Task: estimate the HSE06 result for Tl3TeCl (C2/m).
Answer: computed lowest direct band-gap energy E_dir 1.222 eV

Task: estimate the r²SCAN+D3(BJ) result for Sn3SeS5 (P3m1) (remark: without LO-TO splitting).
Answer: top zone-centre optical mode 357 1/cm

Q: What does LAK give for SnSiO4 (P2/c) (remark: doubtful: it includes the strain energy of another functional's geometry)?
A: The formation energy per atom is -2.36 eV per atom.

Q: What does HSE06 give for AlVO2 (R-3m) (remark: doubtful: the cells may be in different spin or electronic states, so their differences needn't come from the stated change)?
A: The density of electronic states g(E) within roughly 0.2 eV on either side of the Fermi level is 0.378 states/eV per atom and the ⟨vF⟩ is 3.846 10⁵ m/s.

Task: estimate the r2SCAN result for Cu3AsS4 (P-43m) (ε = +2% along [110], all other strain components zero).
Answer: average nearest-neighbor distance 2.285 Å, d_min(As–first shell) 2.304 Å and distance from arsenic to the furthest atom in its first coordination sphere 2.327 Å

Task: estimate the r2SCAN result for Ti4C3Si (Pmm2).
Answer: formation energy per atom -0.37 eV per atom

Q: What does HSE06 give for Nb3Ta4 (P6/mmm)?
A: The frequency of the lowest Γ-point optical mode (negative values denote imaginary frequencies) is 79.43 1/cm.

Q: What does HSE06 give for Al2BAs3 (I-4m2) (under biaxial strain of +1.5% in the (001) plane)?
A: The computed electronic band gap is 1.55 eV.